Simulation summary

When the ligand transfer Cl* + H(Me2amd) → Me2amd* + HCl (Me2amd = N,N'-dimethylacetamidinate), which hands Me2amd to a top Ga atom (originally bonded to 3 N and 2 Cl) on GaN(0001), with three Cl for every four top Ga atoms (1.05 nm² cell) is calculated with r2SCAN+rVV10 (remark: the polar slab has an unscreened field), the r(N–Ga) for the newly formed bond, product is 1.92 angstrom.